compound & space group & system & theory & remark & result & observed \\
\hline
calcium gold zinc silicide CaAuZn$_2$Si & #107 & - & LDA & - & density of states N(E) averaged over approximately E$_F$ ± 0.2 eV 0.309 states/eV per atom & - \\
Au$_3$Cu intermetallic & #139 & - & r2SCAN+SOC & - & density of states N(E) averaged over approximately E$_F$ ± 0.2 eV 0.270 states/eV per atom; mean Fermi velocity ⟨v$_F$⟩ 11.32 10⁵ m/s & - \\
Cu2Sb-type MnAlGe & P4/nmm & +2% biaxial strain in the (110) plane, other dimensions held & r2SCAN+rVV10 & - & density of states N(E) averaged over approximately E$_F$ ± 0.2 eV 0.363 states/eV per atom; DOS spin polarization near E$_F$ 42.59 %; maximum site-projected spin moment 2.741 Bohr magnetons; strain energy per atom 10.91 meV atom⁻¹; average in-plane stress (σ$_{xx}$ + σ$_{yy}$)/2 (tensile > 0) 5.328 GPa & unstrained MnAlGe (Cu2Sb type, P4/nmm): ordered moment = 1.7 μB (for Mn, M(I) site) \\
SrPd2Al3 & P6/mmm & - & HSE06 & - & density of states N(E) averaged over approximately E$_F$ ± 0.2 eV 0.498 states/eV per atom & - \\
copper silicide Cu$_2$Si & #189 & - & SCAN+rVV10 & - & density of states N(E) averaged over approximately E$_F$ ± 0.2 eV 0.207 states/eV per atom & - \\
hafnium oxide Hf$_2$O & #58 & - & r2SCAN & - & density of states N(E) averaged over approximately E$_F$ ± 0.2 eV 0.268 states/eV per atom; isotropically averaged Drude plasma energy 3.147 eV; ρ$_{0λ}$ averaged over transport directions 25.85 10⁻¹⁶ Ω m² & - \\
ZrNbW2Ge2 & P4mm & - & PBEsol & - & density of states N(E) averaged over approximately E$_F$ ± 0.2 eV 0.624 states/eV per atom; isotropically averaged Drude plasma energy 4.309 eV; ħω_p,ab 4.752 eV; ω$_p$ ∥ c 3.245 eV; ρ$_{0λ}$ averaged over transport directions 12.37 10⁻¹⁶ Ω m²; product of resistivity and electron mean free path in the ab plane 10.69 10⁻¹⁶ Ω m² & - \\
Ti$_3$Cu intermetallic & #225 & keeping the Ti$_3$Ir lattice & HSE12s & doubtful: the cells may be in different spin or electronic states, so their differences needn't come from the stated change & density of states N(E) averaged over approximately E$_F$ ± 0.2 eV 0.346 states/eV per atom & - \\